First-principles data

DyGa3 (space group R-3m) by DFT (r2SCAN) -> formation energy per atom -0.58 eV/atom